Simulation summary

We ran DD-r2SCAN on gold incorporated on the zirconium sublattice in m-O2Zr (spin-polarized, total moment 1 μB at charge state -2 and 0 μB at charge state -3, not the lowest-energy structure but a metastable one at charge state -3) and found that its mass-weighted displacement ΔQ between the charge states (-2/-3) is 4.73 amu^½ Å and its largest displacement of an atom between the charge states (-2/-3) is 0.40 Å. When wurtzite Zn0.67Mg0.33O with Ga on 8.33% of the cation sites and compensating vacancies on 4.17% of the cation sites (stress-free, one quasi-random Zn26Mg16Ga4O48 cell, single domain) is calculated with r2SCAN+rVV10 (remark: not checked against measurements), the elastic constant C11 is 196 GPa, the elastic constant C12 is 115 GPa, the elastic constant C13 is 101 GPa, the elastic constant C33 is 144 GPa and the elastic constant C44 is 41 GPa. We ran PBEsol on Y-doped antipolar orthorhombic Pbca HfO2 with 6.25% Y on the cation sites and 1.56% charge-compensating O vacancies on the O sites (lattice-matched to the polar phase's (001) plane under 0% biaxial strain, own minimum-energy orientation, cation disorder from a single Hf30Y2O63 SQS) (remark: not checked against measurements) and found that its shortest edge of the pseudocubic cell is 5.033 Å, its middle edge of the pseudocubic cell is 5.060 Å and its longest edge of the pseudocubic cell is 5.241 Å. When a suspended (0001)-oriented film, 0.79 nm in thickness, of Co (P63/mmc, #194) (4 atomic layers thick, top surface covered by an ordered chlorine overlayer at 9.6 atoms nm⁻²) is calculated with PBEsol (remark: a lower magnetic state may have been missed), the density of states at the Fermi level (per atom of the conductor) is 0.898 states/(eV atom). When the prereaction complex for the ligand exchange Ti(CH3)Cl3(g) + AlI3(g) → TiCl3I(g) + Al(CH3)I2(g) (multiplicity: singlet) is calculated with ωB97M-V//ωB97X-D3(BJ) (remark: not checked against measurements), the enthalpy at 298 K relative to the separated reactants is -57.7 kJ/mol. We ran ωB97M-V//ωB97X-D3(BJ) on the gas-phase dissociative electron attachment e⁻ + NbCl4(NHtBu) → NbCl3(NHtBu) + Cl⁻ (remark: not checked against measurements) and found that its thermochemical threshold energy at 0 K is -0.76 eV. We ran DD-r2SCAN on Fe on Ti's site in anatase TiO2 (I41/amd) (net spin 3 μB at charge +1 and 4 μB at charge 0) (remark: the same atoms are lower as another defect; the host also self-traps holes; such barriers missed their lab check, and real ones can be far lower) and found that its Marcus capture barrier (hole capture at charge 0) is 0.00 eV. When a Ga atom (bonded to 4 O; 3.11 Å from the defect) at an O vacancy holding one H (charge -1; as H on metal; the missing O was bonded to 3 In; nearest metals In at 2.1 Å, In at 2.6 Å, In at 2.6 Å, Ga at 2.6 Å and Ga at 3.1 Å) in amorphous indium gallium zinc oxide with an atomic ratio of In:Ga:Zn = 2:1:3 is calculated with LAK on r2SCAN geometries (remark: such values missed their lab check; a learned potential made the glass; the structure isn't a minimum in HSE06; it may ionize in a larger cell; metals trap two of the electrons, and in HSE06 such forms are almost never as stable as charge +1; the sign means little, as η is near 1), the quadrupole coupling C_Q of ⁷¹Ga is 20.1 MHz. When Mn on Ga's site next to P on N's site in wurtzite GaN (P63mc) (charge +2, spin 1, about C3v symmetry, nucleus: Ga with 4 N at 1.92 to 2.04 Å, 3.25 Å from the atom with the most spin, mean of 6 alike) is calculated with r2SCAN on HSE06 geometries, the quadrupole coupling eQVzz/h of ⁶⁹Ga is 27.3 MHz and the net spin on the atom (in its Voronoi cell) is 0.006 electrons. We ran ωB97M-V/SMD//B3LYP-D4 on H3O⁺-promoted acid hydrolysis of the Si–N bond at the SiF2-NH unit of the silicon nitride model ring SiF2NH(SiH2NH) in water (extra explicit H2O: 3, etchant: 1 mol/L, pathway: direct, no adduct) (remark: this method missed its lab check; no saddle was found, so a constrained structure stands in for it) and found that its Gibbs energy of the transition state relative to the separated reactants (Si-O forms, Si-N breaks and H transfer, 25 °C) is 40.3 kJ/mol. We ran r2SCAN with semicore states on an In atom (bonded to 6 O at 2.14 to 2.46 Å) in a-InGaO (In:Ga = 2:1) (pristine structure from quench run 6) (remark: such values missed their lab check, which had only other elements; a learned potential made the glass) and found that its quadrupole coupling C_Q of ¹¹⁵In is -194 MHz. When the reaction O-Zr(NEtMe)3* → O-Zr(NEtMe)(NMeCHMe)* + HNEtMe (hydrogen transfer between ligands; following O-H* + Zr(NEtMe)4 → O-Zr(NEtMe)3* + HNEtMe; the grafted Zr is bonded to one O and one OH of the surface) on α-cristobalite SiO2(101) surface with 4.9 single silanol groups/nm² (computational cell spanning 1.63 nm^2) is calculated with transition-state theory on RPBE//r2SCAN+rVV10 (remark: not checked against measurements), the log10 of the rate constant of crossing the barrier in s⁻¹ (100 °C) is -4.2, the log10 of the rate constant of crossing the barrier in s⁻¹ (200 °C) is -0.5, the log10 of the rate constant of crossing the barrier in s⁻¹ (300 °C) is 1.8 and the log10 of the rate constant of crossing the barrier in s⁻¹ (400 °C) is 3.5. We ran r2SCAN+rVV10//rev-vdW-DF2 on CH2CH* on Al/Ru-terminated RuAl(110) (remark: the same calculation in rev-vdW-DF2 missed its lab check; some starts fell apart, so it may be short-lived; the slab's lower magnetic state isn't used) and found that its formation energy (against CH4(g) and H2(g)) is 1.56 eV. When N2H4 adsorbed on bare hexagonal La2O3(0001) (molecularly adsorbed at 0.83 per nm²) is calculated with r2SCAN+rVV10, the adsorption energy (negative if bound) is -0.86 eV. We ran r²SCAN on (10-11) cleavage of Re (P63/mmc, #194) (interlayer spacing 1.75 Å at the cleavage plane) (remark: in r2SCAN the structure is unstable, or nearly so, even before it's strained) and found that its rigid separation energy (at a rigid opening of 1.05 Å) is 4.137 J/m², its rigid separation energy (at a rigid opening of 1.4 Å) is 5.294 J/m², its rigid separation energy (at a rigid opening of 1.9 Å) is 6.351 J/m², its rigid separation energy (at a rigid opening of 2.6 Å) is 7.034 J/m², its rigid separation energy (at a rigid opening of 3.6 Å) is 7.325 J/m² and its rigid separation energy (rigidly separated, far apart) is 7.405 J/m². When an extra Re atom in amorphous WSi2 (relaxed from the largest voids, mean over sites) is calculated with r²SCAN (remark: this method missed its lab check; a learned potential made the glass; other atoms move most in some hops; single hops understate the barrier to diffusion), the barrier of the easiest single hop is 1.70 eV and the solution energy at the easiest hop's saddle (against bulk Re) is 1.10 eV.